(10-10) Na4(O2)3 surface (No. 9) by r²SCAN => surface energy 0.4 J/m²